Simulation summary

Crystal  Space group  Theory  Remark  Electron effective mass [m_e]
CdMgTe2  P3m1  GLLB-SC  -  0.14
TiBrCl  P4/nmm, No. 129  SCAN  doubtful  1.25
silver tantalum niobium oxide Ag2TaNbO6  R3, No. 146  PW91  -  0.68
Al2AsSb  P3m1  r2SCAN  -  0.13